Compound; Symmetry; Case; Functional; Density of electronic states g(E) within roughly 0.4 eV on either side of the Fermi level [states/eV per atom]
tetragonal TiPt5P; P4/mmm; Hf at the Ti position, 1 out of 4; LDA; 0.585
Y5Si3; P63/mcm; Re substituting for Si, 1 in 12; r²SCAN; 0.582
hexagonal Hf2S; P63/mmc; -; LDA; 0.502
trigonal Ti5Ge3; P-31m; -; r²SCAN+SOC; 0.676